Crystal  System  Theory  Remark  ¹¹⁵In Fermi contact hyperfine coupling [MHz]  Principal ¹¹⁵In hyperfine coupling constant of least magnitude [MHz]  ¹¹⁵In HFCC (intermediate-magnitude principal component) [MHz]  ¹¹⁵In A-tensor principal value (largest by absolute value) [MHz]
a-InGaZnO$_4$ at a low density of 5.53 g/cm³  In atom (neighbours O at 2.03, 2.09, 2.21 and 2.22 Å; nearest metal In at 3.04 Å; 2.26 Å from the defect) at an O vacancy (charge +1; the missing O was bonded to 4 In; nearest metals In at 2.2 Å, In at 2.3 Å, In at 2.5 Å, In at 2.5 Å and Ga at 3.5 Å)  r2SCAN  not checked against measurements; a learned potential made the glass; this method's Ga and In couplings were 30 to 70% too small in two measured radicals; the isotropic part lacks core polarization; this form is never the stable one in HSE06  1515  1467  1473  1605